1. M-phase (P21/c) HfO2 (-111) film with 5 layers of metal ions and vacuum on both sides, zero adsorbate coverage: r²SCAN+rVV10 (remark: not checked against measurements) effective coordination number in cation layer 1 (counted from the surface, mean of both faces) 5.8, effective coordination number in cation layer 2 (counted from the surface, mean of both faces) 6.8, effective coordination number in cation layer 3 (counted from the surface, mean of both faces) 6.7